First-principles data

| formula | system | theory | smallest distance between an magnesium atom and any rhodium atom [Å] | Bader charge of the Mg solute [e] | grain boundary expansion relative to the clean boundary, measured along the boundary normal [Å] |
|---|---|---|---|---|---|
| Mg at the Σ3(111)[1-10] coherent twin boundary in fcc Rh | sitting substitutionally on Rh positions, solute excess counted as 1.33 solute atoms per nm² | r2SCAN meta-GGA | 2.69 | 1.62 | 0.01 |